According to r²SCAN, Zn2Be5Se2I10 (P1, #1) has a density of 4.66 g/cm³, an energy relative to competing phases of 47 meV per atom and a cohesion energy of 2.77 eV atom⁻¹. According to r²SCAN, VBO4 (I41/amd) has a density of 4.39 g/cm³, an energy relative to competing phases of 163 meV per atom and a cohesion energy of 6.01 eV atom⁻¹. At the GGA-PBE level, Ca3Nd2Ir3O12 (P-62m) shows a density of 7.61 g/cm³, an energy relative to competing phases of 4 meV per atom and a DOS at the Fermi level of 0.31 per eV per atom. At the r²SCAN level, Ne2LuInF6 (Fm-3m) shows a density of 4.95 g/cm³ and a cohesion energy of 4.06 eV atom⁻¹. At the r²SCAN level, Cs2Hg2I5Br (P1, #1) (spin-paired calculation) shows a density of 4.51 g/cm³ and a cohesion energy of 1.97 eV atom⁻¹. At the r²SCAN level, Rb5K5Cd3O8 (Cm, #8) shows a density of 4.15 g/cm³, an energy relative to competing phases of 45 meV per atom and a cohesion energy of 2.82 eV atom⁻¹. At the r²SCAN+U level, CoRuO4 (I41md) shows a density of 6.47 g/cm³ and a DOS at the Fermi level of 0.359 per eV per atom. At the r²SCAN+rVV10 level, K2NaAlP2 (Ibam, #72) shows a density of 2.13 g/cm³, an energy relative to competing phases of -66 meV per atom and a cohesion energy of 3.01 eV atom⁻¹. In the lab, K2NaAlP2 (phase not stated) shows a density of 2.1 g/cm³ (orthorhombic, X-ray density).